r2SCAN+rVV10 predicts that a neutral Se-site vacancy in Sb<sub>8</sub>Se<sub>3</sub>S<sub>9</sub> [P-1, no. 2] (under Se-rich conditions, 2i site with fractional coordinates 0.02, 0.2, 0.78) has a ΔE<sub>f</sub> of 1.59 eV. HSE06 on a learned potential's paths predicts that V<sub>Sr</sub> migration in Sr<sub>2</sub>CuO<sub>3</sub> [Immm, no. 71] (ion charge: 2, path: the easiest) has a migration energy of 1.28 eV. r²SCAN gives HoV<sub>6</sub>Sn<sub>6</sub>(0001) surface [P6/mmm, no. 191] (outermost layer Sn, subsurface 3 V) an E<sub>vac</sub> − E<sub>F</sub> of 4.91 eV. HSE06 predicts that an O-site vacancy in beta-Ga<sub>2</sub>O<sub>3</sub> [C2/m, no. 12] has a total magnetisation (charge state +2) of 0 μ_B and a total magnetisation (charge state 0) of 0 μ_B.